Relaxed structures from a DFT study of the recoil ejection of Al from the surface of initially bare Al(110), then modified (added Cl: 4.4 per nm²)

They can include metastable forms, forms that only their symmetry keeps from distorting, and reference structures, such as a clean host or a free molecule. Many lattices were held, and may come from another functional. Learned potentials proposed many of the starting structures, and made any amorphous part.

A slab (64 Al and 4 Cl atoms), relaxed in r2SCAN with the first 24 atoms held:
68
Lattice="11.281 0 0 0 7.9769 0 0 0 26.1" pbc="T T F"
Al 1.41 1.994 2
Al 4.23 1.994 2
Al 7.051 1.994 2
Al 9.871 1.994 2
Al 1.41 5.983 2
Al 4.23 5.983 2
Al 7.051 5.983 2
Al 9.871 5.983 2
Al 0 0 3.41
Al 2.82 0 3.41
Al 5.641 0 3.41
Al 8.461 0 3.41
Al 0 3.988 3.41
Al 2.82 3.988 3.41
Al 5.641 3.988 3.41
Al 8.461 3.988 3.41
Al 1.41 1.994 4.82
Al 4.23 1.994 4.82
Al 7.051 1.994 4.82
Al 9.871 1.994 4.82
Al 1.41 5.983 4.82
Al 4.23 5.983 4.82
Al 7.051 5.983 4.82
Al 9.871 5.983 4.82
Al 0 0 6.245
Al 2.822 0 6.238
Al 5.64 0 6.228
Al 8.458 0 6.238
Al 2.835 3.989 6.242
Al 5.64 3.989 6.235
Al 8.445 3.989 6.242
Al 0 3.989 6.278
Al 1.414 1.982 7.72
Al 4.24 2.007 7.721
Al 7.04 2.006 7.72
Al 9.866 1.981 7.72
Al 1.414 5.996 7.719
Al 4.24 5.971 7.721
Al 7.04 5.971 7.72
Al 9.866 5.996 7.719
Al 2.822 0.001 9.091
Al 5.64 0 9.127
Al 8.458 0 9.091
Al -0.001 3.99 9.119
Al 2.832 3.989 9.13
Al 8.448 3.989 9.13
Al -0.001 0 9.17
Al 5.64 3.989 9.156
Al 1.39 2.019 10.619
Al 4.235 1.975 10.62
Al 7.044 1.974 10.619
Al 9.889 2.019 10.618
Al 1.39 5.959 10.619
Al 4.235 6.003 10.62
Al 7.044 6.004 10.62
Al 9.889 5.959 10.619
Al 2.806 0.001 11.805
Al 8.474 0.001 11.805
Al 2.897 3.989 11.914
Al 5.639 3.989 11.909
Al 8.381 3.989 11.914
Al -0.001 0.001 12.028
Al 5.64 0.002 12.039
Al 11.28 3.989 12.056
Cl 1.706 3.99 13.846
Cl 9.57 3.99 13.847
Cl -0.001 0.004 14.173
Cl 5.638 0.005 14.181

A slab (64 Al and 4 Cl atoms), relaxed in PBEsol with the first 24 atoms held:
68
Lattice="11.281 0 0 0 7.9769 0 0 0 26.2" pbc="T T F"
Al 1.41 1.994 2
Al 4.23 1.994 2
Al 7.051 1.994 2
Al 9.871 1.994 2
Al 1.41 5.983 2
Al 4.23 5.983 2
Al 7.051 5.983 2
Al 9.871 5.983 2
Al 0 0 3.41
Al 2.82 0 3.41
Al 5.641 0 3.41
Al 8.461 0 3.41
Al 0 3.988 3.41
Al 2.82 3.988 3.41
Al 5.641 3.988 3.41
Al 8.461 3.988 3.41
Al 1.41 1.994 4.82
Al 4.23 1.994 4.82
Al 7.051 1.994 4.82
Al 9.871 1.994 4.82
Al 1.41 5.983 4.82
Al 4.23 5.983 4.82
Al 7.051 5.983 4.82
Al 9.871 5.983 4.82
Al 5.64 0 6.243
Al 5.641 3.988 6.25
Al 2.823 0 6.264
Al 8.458 0 6.264
Al 11.28 0 6.26
Al 0 3.988 6.297
Al 2.832 3.989 6.255
Al 8.449 3.988 6.255
Al 1.412 1.978 7.745
Al 4.238 2.006 7.741
Al 7.042 2.006 7.741
Al 9.867 1.977 7.746
Al 1.412 6 7.745
Al 4.237 5.971 7.74
Al 7.042 5.971 7.741
Al 9.867 6 7.746
Al 2.817 0 9.143
Al 5.64 0 9.142
Al 8.461 0 9.144
Al -0.001 0.001 9.204
Al -0.001 3.989 9.154
Al 2.83 3.989 9.152
Al 5.639 3.989 9.185
Al 8.449 3.989 9.152
Al 1.389 2.024 10.67
Al 4.234 1.969 10.657
Al 7.045 1.968 10.658
Al 9.89 2.024 10.67
Al 1.389 5.955 10.671
Al 4.234 6.01 10.658
Al 7.046 6.01 10.658
Al 9.891 5.955 10.671
Al 2.805 0.001 11.886
Al 8.474 0.001 11.886
Al 5.639 3.99 11.945
Al 2.899 3.989 11.953
Al 8.38 3.989 11.952
Al -0.001 0.002 12.059
Al 5.64 0.001 12.075
Al 11.28 3.99 12.135
Cl 1.705 3.99 13.907
Cl 9.572 3.989 13.907
Cl 0 0.006 14.21
Cl 5.638 0.005 14.224

A slab (64 Al and 4 Cl atoms), relaxed in RPBE with the first 24 atoms held:
68
Lattice="11.281 0 0 0 7.9769 0 0 0 26.2" pbc="T T F"
Al 1.41 1.994 2
Al 4.23 1.994 2
Al 7.051 1.994 2
Al 9.871 1.994 2
Al 1.41 5.983 2
Al 4.23 5.983 2
Al 7.051 5.983 2
Al 9.871 5.983 2
Al 0 0 3.41
Al 2.82 0 3.41
Al 5.641 0 3.41
Al 8.461 0 3.41
Al 0 3.988 3.41
Al 2.82 3.988 3.41
Al 5.641 3.988 3.41
Al 8.461 3.988 3.41
Al 1.41 1.994 4.82
Al 4.23 1.994 4.82
Al 7.051 1.994 4.82
Al 9.871 1.994 4.82
Al 1.41 5.983 4.82
Al 4.23 5.983 4.82
Al 7.051 5.983 4.82
Al 9.871 5.983 4.82
Al 0 0 6.296
Al 2.824 0 6.296
Al 5.64 0 6.283
Al 8.456 0 6.296
Al 0 3.988 6.329
Al 2.829 3.989 6.294
Al 5.64 3.988 6.29
Al 8.451 3.989 6.294
Al 1.415 1.979 7.794
Al 4.236 2.002 7.794
Al 7.043 2.002 7.794
Al 9.864 1.979 7.793
Al 1.415 5.998 7.794
Al 4.236 5.975 7.794
Al 7.043 5.975 7.794
Al 9.864 5.999 7.794
Al 2.819 0 9.216
Al 5.64 0 9.228
Al 8.46 0 9.216
Al -0.001 3.989 9.212
Al 2.827 3.989 9.241
Al 5.64 3.99 9.249
Al 8.452 3.989 9.241
Al -0.001 0.001 9.289
Al 1.384 2.031 10.779
Al 4.237 1.97 10.767
Al 7.043 1.97 10.767
Al 9.895 2.031 10.779
Al 1.384 5.948 10.779
Al 9.895 5.948 10.779
Al 4.237 6.008 10.767
Al 7.043 6.008 10.768
Al 2.802 0.001 11.986
Al 8.477 0.001 11.986
Al 2.886 3.989 12.122
Al 5.64 3.989 12.057
Al 8.393 3.989 12.122
Al -0.001 0.002 12.246
Al 5.64 0.002 12.271
Al -0.001 3.99 12.253
Cl 1.857 3.99 14.143
Cl 9.422 3.99 14.143
Cl -0.001 0.005 14.414
Cl 5.639 0.005 14.44
